Calculated properties

ordered Hg$_{0.2}$Zn$_{0.8}$S$_{0.6}$Te$_{0.4}$ (space group R3m) was studied in PBEsol, where its volume equals 23.9 Å³ per atom.

AcScTeO$_6$ (space group P312) was studied in r²SCAN+rVV10, where its volume equals 14.6 Å³ per atom.

Within MACE-MPA-0 (machine-learned potential), VGa$_4$ (space group Im$\bar{3}$m) is found to have a volume of 19.1 Å³ per atom.

Within PBEsol, KRbCdCl2Br2 (space group Cmcm) is found to have a volume of 31.7 Å³ per atom.